Simulation summary

Q: What does DFT-HSE06 give for SrBe3O4 (P6322)?
A: The computed direct band gap is 6.06 eV.

Q: What does DFT-r2SCAN give for monoclinic LiSr<sub>5</sub>GdMg<sub>5</sub>O<sub>12</sub> (P2<sub>1</sub>/m)?
A: The atomic volume is 13.0 Å^3/atom.